DFT results

Within r2SCAN, Pd5Cu4 in #139 is found to have a computed band gap of 0.0 eV.
Ta4CuGe in #97 was studied in r2SCAN, where its electron phonon coupling lambda equals 0.45, its three lowest branches share of lambda equals 31 %, its superconducting temperature equals 0.59 K, its superconducting temperature anisotropic equals 0.65 K, its superconducting temperature by McMillan's formula equals 0.66 K and its superconducting temperature by Allen and Dynes formula equals 0.67 K.
Within r2SCAN and r2SCAN+rVV10, YAsS3 in #40 (remark: signs depend on the cell's orientation) is found to have an ions' part of the Pockels coefficient (r42) of 6.02 pm/V, an ions' part of the Pockels coefficient (r23) of 5.93 pm/V, an ions' part of the Pockels coefficient (r33) of 5.49 pm/V, an ions' part of the Pockels coefficient (r51) of -0.15 pm/V and an ions' part of the Pockels coefficient (r13) of -0.29 pm/V.
ThCr2Si2-type BaZn2P2 was studied in HSE06 with spin–orbit coupling, where its undoped conductivity over relaxation time (a, 300 K) equals 3.9e-05 ×10¹⁸ per Ω m s, its undoped conductivity over relaxation time (a, 600 K) equals 0.020 ×10¹⁸ per Ω m s, its undoped conductivity over relaxation time (a, 900 K) equals 0.23 ×10¹⁸ per Ω m s, its undoped conductivity over relaxation time (c, 300 K) equals 4.1e-05 ×10¹⁸ per Ω m s, its undoped conductivity over relaxation time (c, 600 K) equals 0.017 ×10¹⁸ per Ω m s and its undoped conductivity over relaxation time (c, 900 K) equals 0.15 ×10¹⁸ per Ω m s.
YbClF in #129 was studied in r2SCAN with spin–orbit coupling (remark: The undoped crystal's own electrons and holes change the coefficient by 10 μV/K or more up to 10¹⁹ per cm³ at 300 K, up to 10²¹ at 600 K and up to 10²¹ at 900 K, and the second set's often at heavier doping and lower temperature too. Those values, of which some even have their sign reversed, hang on the gap, and on giving electrons and holes the same relaxation time. r2SCAN usually makes a gap too narrow. HSE06 gives these bands a gap of 2.61 eV; The holes are so heavy that they may hop rather than move in bands, which the calculation assumes), where its undoped Seebeck coefficient (a, 600 K) equals -329 μV/K, its undoped Seebeck coefficient (a, 900 K) equals -226 μV/K, its undoped Seebeck coefficient (c, 600 K) equals -329 μV/K and its undoped Seebeck coefficient (c, 900 K) equals -228 μV/K.
Within r2SCAN+rVV10, LiSO3F in #12 is found to have a mean phonon frequency (Li) of 390 cm-1, a mean phonon frequency (S) of 688 cm-1, a mean phonon frequency (O) of 514 cm-1 and a mean phonon frequency (F) of 350 cm-1.
SrGa2Se2S2 in #66 (at T = 300 K) was studied in r2SCAN+rVV10, where its frequency below which heat is carried (50%) equals 41 cm-1 and its frequency below which heat is carried (90%) equals 135 cm-1.
Ti 2p core-level photoemission in K2TiO3 in #63 (reference: titanium, in space group 194) was studied in r2SCAN, where its binding energy from the valence band top equals 454.67 eV, its binding energy shift equals 0.87 eV, its initial state part of the shift equals -1.59 eV and its screening part of the shift equals 2.46 eV.
Ca4DyO(BO3)3 in Cm was studied in r2SCAN, where its refractive indices for light polarised (at θ = 27° from z and φ = 180° from x) equals 1.718, its refractive indices for light polarised (along b) equals 1.748 and its refractive indices for light polarised (at θ = 63° from z and φ = 0° from x) equals 1.755.
Within r2SCAN, Zr2CN in #123 is found to have a resistivity at 300 K (a) of 15 μΩ cm and a resistivity at 300 K (c) of 13 μΩ cm.
Within r2SCAN+rVV10, ordered BiTe0.5S2.5 in #63 (remark: has imaginary modes) is found to have a most imaginary phonon frequency of -185 cm-1, a highest phonon frequency of 378 cm-1 and a highest longitudinal phonon frequency at gamma of 378 cm-1.
Within r2SCAN, BaCa(BO3)F in #8 is found to have an elastic constant (C11) of 124 GPa, an elastic constant (C12) of 55.1 GPa, an elastic constant (C13) of 49.3 GPa, an elastic constant (C22) of 155 GPa, an elastic constant (C23) of 45.6 GPa and an elastic constant (C33) of 128 GPa.
Zn2SnGeN4 in #31 was studied in r2SCAN, where its powder d equals 2.75 pm/V, its largest d with pump and harmonic polarised alike equals 4.67 pm/V and its Miller ratio equals 0.019 pm/V.
Holes in NaHg2O2I in #180 was studied in HSE06 with spin–orbit coupling, where its Seebeck coefficient at 600 K (doping 1e+18 per cm³) equals 700 μV/K, its Seebeck coefficient at 600 K (doping 1e+19 per cm³) equals 501 μV/K, its Seebeck coefficient at 600 K (doping 1e+20 per cm³) equals 304 μV/K and its Seebeck coefficient at 600 K (doping 1e+21 per cm³) equals 117 μV/K.
Within r2SCAN, Sr2ZrSnO6 in #14 (at T = 300 K) is found to have a lattice thermal conductivity of 4.4 W/(m K), an isotopically pure lattice thermal conductivity of 4.4 W/(m K), a lattice thermal conductivity in 100 nm grains of 3.1 W/(m K), a lattice thermal diffusivity of 1.8 mm²/s, an isochoric heat capacity of 2.48 MJ/(m³ K) and a heat capacity weighted anharmonic linewidth percent of frequency of 2.5.
Within HSE06 with spin–orbit coupling, holes in RbInTe2 in #140 is found to have a Seebeck coefficient at 600 K (doping 1e+18 per cm³) of 626 μV/K, a Seebeck coefficient at 600 K (doping 1e+19 per cm³) of 430 μV/K, a Seebeck coefficient at 600 K (doping 1e+20 per cm³) of 245 μV/K and a Seebeck coefficient at 600 K (doping 1e+21 per cm³) of 90 μV/K.
Within HSE06, Zn2Al3CrO8 in #166 is found to have an electronic permittivity of 3.45, a refractive index of 1.86, a birefringence of 0.055, a reflectance below the gap of 0.090 and an electronic polarisability of 14.5 Å³ per formula unit.
Within HSE06 with spin–orbit coupling, holes in Ba3MgGe2 in #72 is found to have a highest power factor over relaxation time (300 K) of 18 ×10¹⁰ W/(m K² s), a highest power factor over relaxation time (600 K) of 30 ×10¹⁰ W/(m K² s) and a highest power factor over relaxation time (900 K) of 35 ×10¹⁰ W/(m K² s).
double half-Heusler Ti2Ni2InSb was studied in r2SCAN (remark: signs depend on the cell's orientation), where its piezoelectric strain coefficient (d14) equals 11.0 pC/N and its piezoelectric strain coefficient (d36) equals 10.5 pC/N.
Within r2SCAN, Zr3Ni4Bi4 in #121 is found to have an electron Frohlich coupling of 0.149, an electron polaron binding of 4.2 meV, an electron polaron mass of 0.65 m_e, a hole Frohlich coupling of 0.166, a hole polaron binding of 4.7 meV and a hole polaron mass of 0.68 m_e.
Within r2SCAN+rVV10, Sc2CF2 in #166 (at T = 600 K) is found to have a median speed (heat carriers along the worst direction) of 2.0 km/s and a median lifetime (heat carriers along the worst direction) of 6.7 ps.
Within r2SCAN, MgPdAgIn in #216 is found to have a highest phonon energy of 30 meV.
Ba2AgBi in #225 was studied in r2SCAN with spin–orbit coupling (remark: The undoped crystal's own electrons and holes change the coefficient by 10 μV/K or more up to 10¹⁸ per cm³ at 300 K, up to 10¹⁹ at 600 K and up to 10²⁰ at 900 K, and the second set's often at heavier doping and lower temperature too. Those values, of which some even have their sign reversed, hang on the gap, and on giving electrons and holes the same relaxation time. r2SCAN usually makes a gap too narrow. HSE06 gives these bands a gap of 0.23 eV), where its undoped carriers of each sign (300 K) equals 2.7e+17 per cm³, its undoped carriers of each sign (600 K) equals 7.5e+18 per cm³ and its undoped carriers of each sign (900 K) equals 3.2e+19 per cm³.
Within HSE06, Y5Nb2O12 in C2/m is found to have an electronic permittivity of 4.74, a refractive index of 2.18, a birefringence of 0.571, a reflectance below the gap of 0.137 and an electronic polarisability of 33.8 Å³ per formula unit.